First-principles data

When the (100) surface of Ag2GaBO4 [I-4] (4.8 Å film) is calculated with PBEsol, the valence band maximum below the vacuum level is 4.94 eV. We ran PET-OMAD-S (machine-learned potential) on trigonal ordered Hg0.5Zn0.5Se0.25Te0.75 [P3m1] (remark: without LO-TO splitting) and found that its top zone-centre optical mode is 187 1/cm. We ran PBEsol on a tetragonal YSc2Pd3(110) slab [P4/mmm] (9.4 Å film) and found that its γ_surf is 1.21 J m-2. We ran PBEsol on Os substituting for Fe in FePd5Au2 [I4/mmm] (1 in 4) and found that its substitution energy E_sub is 1.74 eV. When orthorhombic FeCuPt3Pd4 [Fmm2] is calculated with EAM (force field), the shear modulus (VRH average) is 65.11 GPa, the Young's modulus (Voigt–Reuss–Hill average) is 178.7 GPa, the maximum zone-centre vibrational frequency of the computational cell is 213.1 1/cm, the mixing enthalpy with respect to I4/mmm FePt4Pd4 and I4/mmm FeCu4Pd4 is -20.24 meV/atom, the ν (Hill average) is 0.372 and the speed of sound (longitudinal, polycrystalline) is 4.625 km s⁻¹. We ran PET-MAD-S 1.6 (machine-learned potential) on ZrAgAl [P63/mmc] and found that its enthalpy of formation is -0.30 eV atom⁻¹. We ran r²SCAN on trigonal PdFeTe2 [P-3m1] and found that its cell parameter a is 4.245 Å, its lattice constant c is 5.519 Å, its theoretical density is 8.048 g cm⁻³, its average nearest-neighbour interatomic distance is 2.773 Å and its min. internuclear distance is 2.759 Å. When triclinic ordered CdSi0.5Ge0.5P0.5As1.5 [P1] is calculated with r²SCAN, the mean interatomic distance between germanium and its 4 nearest neighbouring atoms is 2.419 Å. When Bi substituting for Ti (site 2 of 2) in HfTi2SiO8 [Cmm2] (1 in 4) is calculated with optB88-vdW (remark: doubtful: it includes the strain energy of another functional's geometry), the substitution energy E_sub is 7.65 eV. When a monoclinic ScBi2S4Cl(010) slab [C2/m] (5.9 Å film) is calculated with PBEsol, the γ_surf is 0.84 J m-2. When the Se_{Cl} defect (site 2 of 2) in triclinic InClBr2 [P1] (1 in 8) is calculated with B1WC, the calculated E_LUMO − E_HOMO is 1.817 eV, the net spin magnetization integrated over the cell is 1 Bohr magnetons and the maximum spin magnetic moment on a single atom is 0.546 Bohr magnetons. We ran PBEsol on Cd5Se2STe2 [Imm2] (remark: doubtful: the gap is so narrow that the bands may be inverted) and found that its orientationally averaged effective hole mass (harmonic average) is 0.413 m_0. When a neutral Cu vacancy (next to 10 Cu and 2 Si) in Cu5Si [P-62m] (36-atom cell) is calculated with r2SCAN+D4, the density of states within about 0.4 eV of the Fermi energy is 0.316 states/eV per atom. When an orthorhombic PbO2(001) slab [Pnma] (14.1 Å film) is calculated with HSE06 (remark: doubtful: the cells may differ in a second way, such as a distortion that only some of them made, so their differences needn't come from the stated change), the electron affinity (EA) is 8.07 eV. When the Cd_{Bi} defect (next to 6 Te) in sulphotsumoite (Bi3Te2S) (4.17% Cd) is calculated with rVV10, the calculated E_LUMO − E_HOMO is 0.000 eV. We ran SevenNet-l3i5 (machine-learned potential) on the Pd_{Ru} defect in hexagonal Ru3Pt [P6_3/mmc] (1 in 18) and found that its substitution energy E_sub is 0.38 eV. When a triclinic ScSeS(010) slab [P-1] (9.6 Å film) is calculated with r²SCAN, the valence band maximum below the vacuum level is 5.88 eV. We ran HSE12 on orthorhombic Mg2NiGa3 [Cmcm] and found that its density of states within about 0.4 eV of the Fermi energy is 0.249 states/eV per atom. We ran PBEsol on orthorhombic V3RhPt4 [Amm2] and found that its density of states within about 0.4 eV of the Fermi energy is 0.985 states/eV per atom and its mixing enthalpy with respect to Amm2 V3Rh5 and Amm2 V3Pt5 is -36.18 meV/atom. When the Se_{i}^× defect in triclinic ordered Cd0.125Zn0.875Se0.125Te0.875 [P1] (32-atom cell, from the pure elements) is calculated with r2SCAN+D3(BJ)+SOC (remark: doubtful: it includes the strain energy of another functional's geometry), the formation energy E_f is 1.57 eV. When the V_{Sn}^× defect in trigonal InSnBi [P3m1] (27-atom cell) is calculated with HSE06, the density of states within about 0.4 eV of the Fermi energy is 0.462 states/eV per atom. When hexagonal Na2AuSn3 [P6_3/mmc] is calculated with SG4, the calculated E_LUMO − E_HOMO is 0.000 eV. When tetragonal Mg2MnCoNi4N2 [I4/mmm] is calculated with PBEsol+SOC (remark: not the ground state), the magnetization M is 0.42 μB/atom. We ran PBEsol on the v_{Ge}^× defect in orthorhombic VWGeSi3 [Amm2] (36-atom cell, from the pure elements) and found that its formation energy E_f is 2.51 eV. We ran GW (G0W0@PBEsol) on the V_{S}^× defect in orthorhombic ordered ZnS0.25Te0.75 [Amm2] (32-atom cell) and found that its calculated maximum gap around the Fermi energy is 1.592 eV and its calculated E_LUMO − E_HOMO is 1.592 eV. When the Ge_{i}^× defect in monoclinic Si3CGe2 [Cm] (36-atom cell, from the pure elements) is calculated with LDA (remark: doubtful: it includes the strain energy of another functional's geometry), the formation energy E_f is 2.26 eV. When a cubic Rb2ReI6(111) slab [Fm-3m] (19.4 Å film) is calculated with r²SCAN (remark: not the ground state), the γ_surf is 0.06 J m-2. When Re substituting for Au (next to 10 Au and 2 Sn) in Au5Sn [R32] (1 in 20) is calculated with r²SCAN (remark: doubtful), the substitution energy E_sub is 2.61 eV. When the P_{Te} defect (site 1 of 2) in orthorhombic BaIn2Te4 [Cccm] (1 in 16) is calculated with HSE06, the cell parameter a is 7.195 Å, the b lattice parameter is 12.12 Å, the lattice constant c is 12.32 Å, the average distance from the impurity site to the 2 nearest atoms is 2.564 Å and the volumetric strain based on volume per atom is -1.183 %. We ran PBEsol on tetragonal Ti5ZnGa2 [I4/mmm] (remark: without LO-TO splitting) and found that its top zone-centre optical mode is 303 1/cm. When hexagonal IrCo [P-6m2] is calculated with LDA, the magnetization M is 0.77 μB/atom. When the Cs_{K} defect in orthorhombic K2CdO2 [Pbcn] (1 in 16) is calculated with r²SCAN, the cell parameter a is 10.07 Å, the b lattice parameter is 6.198 Å, the lattice constant c is 6.205 Å, the average distance from the impurity site to the 4 nearest atoms is 2.900 Å and the volumetric strain based on volume per atom is 1.503 %.